DFT results

RbF, sheet; r2SCAN; calculated smallest direct gap 5.621 eV
monoclinic Pb2LaTaO6 (C2/m); PBE; calculated smallest direct gap 1.966 eV
ZrS2 (zirconium disulfide), 2D sheet, -0.75% uniaxial strain along the shortest lattice vector; GFN1-xTB (tight binding); calculated smallest direct gap 1.104 eV
cubic PZO; LAK; calculated smallest direct gap 3.023 eV